DFT results

With transition-state theory on optB88-vdW//r2SCAN+rVV10, we obtain for the reaction O-H* + Ru(EtCp)2 → O-Ru(EtCp)* + EtCpH (Ru(EtCp)2 = bis(ethylcyclopentadienyl)ruthenium) at a full inhibitor layer of (dimethylamino)dimethyl(3,3,3-trifluoropropyl)silane (bound by SiMe2(C2H4CF3)(NMe2) + H* → SiC5H10F3* + C2H7N; 2.1 per nm²), less one molecule per cell, on amorphous SiO2 with 4.1 OH per 100 Å² of surface (1.45 nm² cell, gas at 10 Pa) (remark: not checked against measurements; one patch of a glass that a learned potential made; the slab has a lower form; with estimated vibrations) an activation energy from the local Arrhenius slope for gaseous product desorption at 250 °C of 1.40 eV and a log10 k_des (k_des in s⁻¹) for the gaseous product at 250 °C of 7.0. With transition-state theory on r2SCAN+rVV10, we obtain for the reaction [C4H9S]* + MoCl5 → Cl* + [C4H9S]MoCl4 at a full inhibitor layer of butanethiol (bound by BuSH → C4H9S* + ½ H2; 5.3 per nm²) on tungsten (110) surface with an ordered (2×1) oxygen adlayer in three-fold hollows at half-monolayer coverage (1.70 nm² cell, gas at 10 Pa) (remark: not checked against measurements; each molecule is taken to wait as the bound ion; with estimated vibrations) an activation energy from the local Arrhenius slope for gaseous product desorption at 400 °C of 1.50 eV, a log₁₀ of the Arrhenius prefactor for desorption of the gaseous reaction product, in s⁻¹, at 400 °C of 19.5 and a log10 k_des (k_des in s⁻¹) for the gaseous product at 400 °C of 8.2. With transition-state theory on optB88-vdW//r2SCAN+rVV10, we obtain for the reaction O-H* + Mo(NMe2)4 → O-Mo(NMe2)3* + HNMe2 (Mo(NMe2)4 = tetrakis(dimethylamido)molybdenum) on amorphous HfO2 with 6.7 OH per nm² (1.19 nm² cell, gas at 10 Pa) (remark: not checked against measurements; one patch of a glass that a learned potential made; the path was followed in a higher electronic state) an activation energy from the local Arrhenius slope for gaseous product desorption at 250 °C of 0.77 eV and a log10 k_des (k_des in s⁻¹) for the gaseous product at 250 °C of 10.7. With transition-state theory on optB88-vdW//r2SCAN+rVV10, we obtain for the reaction F* + MoCl5 → Cl* + MoFCl4 on TiN(111), with a full layer of F in the places of the next N (0.93 nm² cell, gas at 10 Pa) (remark: not checked against measurements; with estimated vibrations) an activation energy from the local Arrhenius slope for gaseous product desorption at 250 °C of 0.63 eV and a log10 k_des (k_des in s⁻¹) for the gaseous product at 250 °C of 11.9. Calculations on the reaction O-H* + Hf(NMe2)4 → O-Hf(NMe2)3* + HNMe2 (Hf(NMe2)4 = tetrakis(dimethylamido)hafnium) at a full inhibitor layer of butylphosphonic acid (bound by BuPO3H2 → PC4H10O3* + H*; 2.8 per nm²), less one molecule per cell, on wz-CoO(0001) with 5.7 bridging OH nm⁻², as a model of the native oxide on cobalt (1.40 nm² cell, gas at 10 Pa) with transition-state theory on rev-vdW-DF2//r2SCAN+rVV10 (remark: not checked against measurements; a product has no bond to the surface, and might desorb; this method nearly closes the oxide's gap; with estimated vibrations) yield an activation energy from the local Arrhenius slope for gaseous product desorption at 250 °C of 0.42 eV and a log10 k_des (k_des in s⁻¹) for the gaseous product at 250 °C of 12.8. Calculations on the reaction [C2H4S2]H* + Ru(EtCp)2 → [C2H4S2]Ru(EtCp)* + EtCpH (Ru(EtCp)2 = bis(ethylcyclopentadienyl)ruthenium) at a full inhibitor layer of 1,2-ethanedithiol (bound by ethanedithiol → C2H5S2* + ½ H2; 6.1 per nm²), less one molecule per cell, on Cu(111) (clean surface) (1.48 nm² cell, gas at 10 Pa) with transition-state theory on optB88-vdW//r2SCAN+rVV10 (remark: not checked against measurements; the reference layer relaxed to a lower form; with estimated vibrations) yield an activation energy from the local Arrhenius slope for gaseous product desorption at 250 °C of 2.20 eV and a log10 k_des (k_des in s⁻¹) for the gaseous product at 250 °C of -3.5. With transition-state theory on r2SCAN+rVV10, we obtain for the reaction MoH(MeCp)(CO)(NO)* + H2 → MoH2(CO)(NO)* + MeCpH on Si(100)-(2×1), with one H on each dimer atom, carrying the product of Mo(MeCp)(CO)2(NO) → Mo(MeCp)(CO)(NO)* + CO (1.18 nm² cell, gas at 10 Pa) (remark: not checked against measurements; other bonds change too) an activation energy from the local Arrhenius slope for gaseous product desorption at 250 °C of 1.74 eV, a log₁₀ of the Arrhenius prefactor for desorption of the gaseous reaction product, in s⁻¹, at 250 °C of 18.1 and a log10 k_des (k_des in s⁻¹) for the gaseous product at 250 °C of 1.4. With transition-state theory on r2SCAN+rVV10, we obtain for the reaction [C2H5S2]* + MoCl5 → Cl* + [C2H5S2]MoCl4 at a full inhibitor layer of 1,2-ethanedithiol (bound by ethanedithiol + OH* → C2H5S2* + H2O; 2.7 per nm²) on amorphous Al2O3 with 7.2 OH per 100 Å² of surface (1.11 nm² cell, gas at 10 Pa) (remark: not checked against measurements; one patch of a glass that a learned potential made; the separated products may be too high; the slab has a lower form; with estimated vibrations) an activation energy from the local Arrhenius slope for gaseous product desorption at 400 °C of 1.04 eV, a log₁₀ of the Arrhenius prefactor for desorption of the gaseous reaction product, in s⁻¹, at 400 °C of 19.9 and a log10 k_des (k_des in s⁻¹) for the gaseous product at 400 °C of 12.1. With transition-state theory on r2SCAN+rVV10, we obtain for the reaction Ru(tmm)(CO)3 → Ru(tmm)(CO)2* + CO (Ru(tmm)(CO)3 = tricarbonyl(trimethylenemethane)ruthenium) at a full inhibitor layer of (dimethylamino)trimethylsilane (bound by SiMe3(NMe2) + H* → SiC3H9* + C2H7N; 2.3 per nm²), less one molecule per cell, on hydroxylated rutile SnO2(110), with 4.7 terminal OH and 4.7 bridging OH per nm² (1.29 nm² cell, gas at 10 Pa) (remark: not checked against measurements; sensitive to the slab's thickness; with estimated vibrations) an activation energy from the local Arrhenius slope for gaseous product desorption at 250 °C of 0.06 eV, a log₁₀ of the Arrhenius prefactor for desorption of the gaseous reaction product, in s⁻¹, at 250 °C of 13.2 and a log10 k_des (k_des in s⁻¹) for the gaseous product at 250 °C of 12.6. Calculations on the reaction C8H20NSi* + H2 → SiMe2(nBu)(NMe2) + H* at a full inhibitor layer of butyl(dimethylamino)dimethylsilane (bound by SiMe2(nBu)(NMe2) → SiC8H20N* + ½ H2; 2.0 per nm²) on bare Mo(110) (1.54 nm² cell, gas at 10 Pa) with transition-state theory on optB88-vdW//r2SCAN+rVV10 (remark: r2SCAN+rVV10 missed its lab check on layers' densities and losses) yield an activation energy from the local Arrhenius slope for gaseous product desorption at 250 °C of 1.20 eV and a log10 k_des (k_des in s⁻¹) for the gaseous product at 250 °C of 8.1. With transition-state theory on rev-vdW-DF2//r2SCAN+rVV10, we obtain for the reaction C5H7O2* + H2 → Hacac + H* at a full inhibitor layer of acetylacetone (enol) (bound by Hacac → C5H7O2* + ½ H2; 2.4 per nm²) on Pt(111) (clean surface) (1.67 nm² cell, gas at 10 Pa) (remark: r2SCAN+rVV10 missed its lab check on layers' densities and losses) an activation energy from the local Arrhenius slope for gaseous product desorption at 250 °C of 0.77 eV and a log10 k_des (k_des in s⁻¹) for the gaseous product at 250 °C of 10.7. With transition-state theory on HSE06-D3(BJ)//r2SCAN+rVV10, we obtain for the reaction [C4H10O3P]* + Ru(tmm)(CO)3 → [C4H10O3P]Ru(tmm)(CO)2* + CO (Ru(tmm)(CO)3 = tricarbonyl(trimethylenemethane)ruthenium) at a full inhibitor layer of butylphosphonic acid (bound by BuPO3H2 + OH* → PC4H10O3* + H2O; 3.4 per nm²), less one molecule per cell, on amorphous MoO3 with 4.1 OH per nm² (a model of molybdenum's native oxide) (1.46 nm² cell, gas at 10 Pa) (remark: not checked against measurements; its electronic state is in doubt; may be too low, as electrons probably enter the slab's coarsely sampled conduction band; one patch of a glass that a learned potential made; the reference layer relaxed to a lower form; with estimated vibrations) an activation energy from the local Arrhenius slope for gaseous product desorption at 250 °C of 0.23 eV and a log10 k_des (k_des in s⁻¹) for the gaseous product at 250 °C of 12.0.